Simulation summary

## shorted MIM capacitor with a wurtzite Al0.67Sc0.33N(0001) dielectric and Al(111) electrodes, 8 cation planes thick, ordered alloy with zigzag chains of the rarer cation, fcc Al strained to fit the film, abrupt single-domain model, polarized from bottom to top, with one N moved from the film's outermost layer into the electrode at the bottom interface, one per 55 Å², neutral cell, planes counted from the interface that the polarization points away from
r2SCAN+rVV10 results
remark: not checked against measurements; an electrode reconstructed
band shift due to the defect at cation plane 7, relative to EF: -0.03 eV
band shift due to the defect at cation plane 8, relative to EF: -0.03 eV